{"formula": "BaCoO2", "sg": "Cmcm", "xc": "GGA-PBEsol", "bulk modulus B [GPa]": 97}
{"formula": "CaLa2PtO", "sg": "P4/mmm", "xc": "SevenNet-l3i5 (machine-learned potential)", "remark": "without LO-TO splitting", "highest-frequency Γ mode without LO–TO splitting [1/cm]": 302}